Computed values

BaSrPdGa [R3m], (112̄0) surface plane, t_film = 4.4 Å; MVS; calculated band-gap energy 0.00 eV
NbCo [Pnma]; HSE06; calculated band-gap energy 0.00 eV
SrPS₄ [P1̄], (110) surface plane, t_film = 10.8 Å; HSE06; calculated band-gap energy 3.41 eV
ScCo₆Ge₄Si₂ [P6/mmm], (101̄1) surface plane, t_film = 11.2 Å; r2SCAN; calculated band-gap energy 0.00 eV
GeBiSbTe₄ [C2/m]; HSE06@PBE; calculated band-gap energy 0.74 eV; vs experiment: GeBiSbTe4 (trigonal, R-3m): band gap = 0.2 eV
ordered InAs₀.₂Sb₀.₈ [Cm], (010) surface plane, t_film = 4.6 Å; HISS+SOC; calculated band-gap energy 1.80 eV
Sr₄PbS₅ [I4/mmm]; PBEsol; calculated band-gap energy 1.31 eV
HfZrO [Cmmm]; r²SCAN+D3(BJ)-ATM; calculated band-gap energy 0.00 eV
Ba3SiCl2 [Immm], (100) surface, 11.7 Å film; PBEsol; calculated band-gap energy 0.00 eV
NbNiGe [I4/mmm], (001) surface plane, t_film = 19.3 Å; r2SCAN; calculated band-gap energy 0.00 eV
CaNi₂Cu₄ [I4/mmm], (101) surface plane, t_film = 11.3 Å; LDA; calculated band-gap energy 0.00 eV
Hf₂O, (001) thin film, thickness ≈ 8 Å; HSEsol; calculated band-gap energy 0.00 eV
Co2Ag3Cu3 [C2/m]; HSE12; calculated band-gap energy 0.00 eV
Li₉BiSb₂ [Immm], (001) surface plane, t_film = 20.8 Å; WC; calculated band-gap energy 0.70 eV
ordered Si₀.₅Sn₀.₅ [Fmmm], (001) surface plane, 11.0-Å-thick slab passivated with hydrogen; HSE12s; calculated band-gap energy 0.44 eV
K2HSBr [P21/m], (010) surface, 14.4 Å film; r²SCAN+D4; calculated band-gap energy 3.74 eV
KZnP, (112̄0) thin film, ~10 Å thick, indexed on the ordered crystal's axes; SCAN+rVV10; calculated band-gap energy 1.37 eV
Hf4Se [I-42d], (100) surface, 4.1 Å film; optB88-vdW; calculated band-gap energy 0.00 eV
ordered TiTa₀.₅Nb₁.₅ [P1̄], (010) surface plane, t_film = 10.7 Å; vdW-DF-cx; calculated band-gap energy 0.00 eV
ScPd4Au5 [P-1], (001) surface, 12.1 Å film; PBEsol; calculated band-gap energy 0.00 eV
Hf8Ni4As3P [Cm]; HISS; calculated band-gap energy 0.00 eV
SrAcO₂I [I4mm]; revTPSS; calculated band-gap energy 3.22 eV
TlCdAsBr6 [P312], (11-20) surface, 3.5 Å film; HSE06; calculated band-gap energy 2.92 eV
Co3PtPd2 [C2/m], (100) surface, 16.4 Å film; HSE06; calculated band-gap energy 0.00 eV
BaAuGa₂ [Cmcm], (001) surface plane, t_film = 14.4 Å; PBEsol; calculated band-gap energy 0.00 eV
silver antimony sulfide (AgSbS₂) [P4mm], (100) surface plane, t_film = 11.0 Å; MS2; calculated band-gap energy 0.84 eV; vs experiment: bulk AgSbS2 (phase not stated): band gap = 1.72 eV
Zr₂TiCu [P4/mmm], (110) surface plane, t_film = 6.5 Å; HSE06; calculated band-gap energy 0.00 eV
InGaNAs [Pmc2₁], (110) surface plane, t_film = 9.9 Å; HSE06; calculated band-gap energy 1.25 eV
caesium hexachloroosmate (Cs₂OsCl₆) [Fm3̄m], (111) surface plane, t_film = 11.7 Å; TASK; calculated band-gap energy 0.00 eV
tetragonal antiperovskite Li₂HOCl; HSE06+D3(BJ); calculated band-gap energy 7.10 eV
Sc₈AsPS₄ [Amm2]; PBEsol; calculated band-gap energy 0.00 eV
Au₂Ag₁₂In₅, (100) thin film, slab thickness of about 13 Å, indexed in the ordered cell, In atoms nearest the surface replaced with Al; HSE06; calculated band-gap energy 0.00 eV